Ti2NbRu3 (P4/mmm, no. 123) / PET-OMat-S (machine-learned potential) / elastic modulus C44 87.88 GPa / VRH Poisson's ratio 0.314 / longitudinal sound velocity v_l (polycrystalline) 6.090 km/s / polycrystalline transverse sound velocity 3.172 km/s / elastic Debye temperature θ_D 427.7 K
NbVRuC (P-6m2, no. 187) / GGA-PBEsol / average DOS within approximately ±0.2 eV of the Fermi level 0.706 states/eV per atom / modulus of rigidity (Hill average) 78.96 GPa / VRH-averaged elastic modulus E 215.3 GPa / elastic modulus C11 400.0 GPa / elastic modulus C12 202.0 GPa / elastic modulus C13 170.5 GPa
BaPb2As2 (P-3m1, no. 164) / PET-MAD-S 1.6 (machine-learned potential) / cell volume per atom 33 Å³ per atom
cubic ZnS, uniaxial strain ∥ [001]: +3% / TASK / effective mass of electrons 0.24 m0; vs measured: unstrained ZnS (cubic, F-43m): electron mass 0.34 m_e
K4Li4TeS3 (I4mm) / PET-OMAD-S (machine-learned potential) / bulk elastic modulus 25 GPa
defect chalcopyrite ZnGa2S4 / GGA-PBE / cell volume per atom 22 Å³ per atom
SiGe (P-6m2, no. 187), +2.4% biaxial strain parallel to (0001) / GFN1-xTB (tight binding) / total energy per atom referenced to zero strain 12.68 meV/atom / direction-averaged in-plane stress σ_ip (positive for tension) 3.472 GPa
TaMoN (P3m1, no. 156) / GGA-PBEsol / elastic Debye temperature θ_D 407.8 K